DFT results

1. the reaction CH3NCCH2* + O* → CH2CNCH2* + OH* on Cu(111): r²SCAN+rVV10//rev-vdW-DF2 (remark: the same calculation in rev-vdW-DF2 missed its lab check) transition-state energy relative to the separately adsorbed reactants 0.79 eV
2. fluorinated wurtzite-phase ZnO(0001) precovered with 5.6 F atoms/nm² in bridging positions, where 5.5 O atoms/nm² have each been exchanged for 2 more F atoms, reaction O(surface) + F2(g) → 2 F(surface) + 1/2 O2(g), 1.08 nm² slab cell: RPBE//r²SCAN+rVV10 (remark: not checked against measurements; the polar slab has an unscreened field) cumulative average reaction energy up to this coverage, starting from zero -4.28 eV
3. gas-phase reaction Ir(hfac)(C2H4)2 + NH3 → Ir(NH2)(C2H4)2 + Hhfac, hfac: hexafluoroacetylacetonato: ωB97M-V//PBE0-D3(BJ) (remark: not checked against measurements) reaction enthalpy at 298 K 183.8 kJ/mol, Gibbs free energy of reaction at 298 K and 1 bar 166 kJ/mol, Gibbs free energy of reaction at 500 K and 1 bar 153 kJ/mol, Gibbs free energy of reaction at 700 K and 1 bar 139 kJ/mol
4. MgCu2-type HfMo₂: r²SCAN + SOC + Boltzmann transport (remark: the same calculation in r2SCAN missed its lab check) phonon-limited electrical resistivity at 295 K 12.1 μΩ cm, phonon-limited electrical resistivity at 373 K 15.6 μΩ cm, phonon-limited electrical resistivity at 673 K 29.2 μΩ cm
5. Mo atom dissolved interstitially in amorphous Ti₄₂C₁₇N₄₁, starting positions at the largest voids, after relaxation, mean over sites: RPBE on r²SCAN geometries (remark: not checked against measurements; a learned potential made the glass) solution energy relative to bulk Mo 0.84 eV
6. rutile TiO₂ codoped with 1 Ba_Ti and 2 F_O per 16 f.u., most favorable arrangement found, P1 symmetry, no external stress: r²SCAN+rVV10 (remark: not checked against measurements; the rutile cell is partly reconstructed; the rutile cell can't hold a distortion that may lower it) calculated band gap 2.4 eV
7. HfCuGa (P63/mmc), r2SCAN structure: HSE06 (remark: the lattice has imaginary phonons at 295 K in one or more functionals) average Fermi velocity 6.00 ×10⁵ m/s
8. non-crystalline In–Ga–Zn oxide with [In]:[Ga]:[Zn] = 10:1:1, In atom (neighbours O at 2.05, 2.15, 2.16 and 2.18 Å; H at 1.84 Å; nearest metal In at 3.21 Å; 1.84 Å from the defect) at interstitial H (charge -1; as H on metal; nearest metals In at 1.8 Å, In at 1.9 Å, Ga at 3.1 Å, Ga at 3.3 Å and In at 3.3 Å): LAK ΔSCF on r²SCAN geometries (remark: not checked against measurements; a learned potential made the glass; usually not the lowest form at this charge; includes a lasting rearrangement of the glass; without the cell's charged background, about 0.2 eV higher per unit of positive charge) ΔBE(In 3d) relative to the In mean in the defect-free film -0.19 eV
9. gas-phase reaction ZnClBr → ZnCl + Br: a collision-limit estimate on CCSD(T)//PBE0-D3(BJ) (remark: not checked against measurements) log10(k∞,max/s⁻¹) at 200 °C -25.7, log10(k∞,max/s⁻¹) at 300 °C -18.4, log10(k∞,max/s⁻¹) at 400 °C -13.2
10. aqueous-phase reaction [SiH(OH)(BH₃)(SiH₃)]⁻ + CH₃C(O)OOH → [Si(OH)₂(BH₃)(SiH₃)]⁻ + CH₃COOH, 1 M in pure H2O, no dissociation, no explicit solvent waters: LC-ωPBE-D3(BJ)/SMD//B3LYP-D4 (remark: checked against only a few measurements) Gibbs free energy of reaction at 25 °C -437.2 kJ/mol
11. In₃S₄ (#227), r²SCAN geometry: r²SCAN + SOC + Boltzmann transport with a constant relaxation time (remark: the same calculation in r2SCAN missed its lab check on Hall coefficients for a constant mean free path) weak-field ordinary Hall coefficient at 295 K -8.32 ×10⁻¹⁰ m³/C
12. rock-salt MgO with 1 Be for Mg in 16 formula units, (111) film at 0% biaxial strain, space group R3m, pseudocubic axes a ≤ b ≤ c, single domain at 0 K and fixed strain: r²SCAN+rVV10 with PBEsol's Born charges and ε∞ (remark: not checked against measurements; r2SCAN+rVV10 missed a lab check of how strain shifts anatase's soft mode; r2SCAN+rVV10 misses the rise in permittivity seen in real (Be,Mg)O films) induced out-of-plane polarisation at a field of 1 MV/cm, in the softer sense 0.77 μC cm⁻², volumetric energy storage density (ESD) at 1 MV/cm across the film thickness in the softer bias polarity 0.39 J/cm³